gas-phase reaction BH2N(C(CH3)(NCH3))(CH3) → CH3NC(CH3)NCH2 + BH3 / r2SCAN+rVV10//PBE0-D3(BJ) (remark: the same calculation in ωB97M-V missed its lab check on main-group barriers; the saddle lies below the separated products) / single-step activation enthalpy at 298 K 128.5 kJ mol⁻¹
the gas-phase reaction Al(CH2CHCH2)(CH3)2 → Al(CH3) + CH3CH2CHCH2 / r2SCAN-D4//PBE0-D3(BJ) (remark: the same calculation in ωB97M-V missed its lab check on main-group barriers) / single-step activation enthalpy at 298 K 236.9 kJ mol⁻¹
amorphous Ga2O3, O atom (bonded to 4 Ga; 3.49 Å from the defect) at interstitial H (charge -1; as a hydroxyl; nearest metals Ga at 2.0 Å, Ga at 2.5 Å, Ga at 2.5 Å, Ga at 3.1 Å and Ga at 3.7 Å) / DFT (r2SCAN) (remark: not checked against measurements; a learned potential made the glass; metals trap two of the electrons, and in HSE06 such forms are almost never as stable as charge +1; without the cell's charged background, about 0.2 eV higher per unit of positive charge; with the core hole its sign may differ) / initial-state O 1s core-level binding energy shift relative to the O average in the defect-free film -0.25 eV / initial-state contribution to the O 1s binding energy shift, referenced to the same atom with no defect present -0.45 eV
gas-phase ion-pair formation e⁻ + Zr(NMe2)2 → Zr(NMe2)⁺ (rearranged) + NMe2⁻ + e⁻ / ωB97M-V//ωB97X-D3(BJ) (remark: not checked against measurements; a ground state's spin is unsure; spin-contaminated) / reaction threshold energy from thermochemistry at 0 K 9.03 eV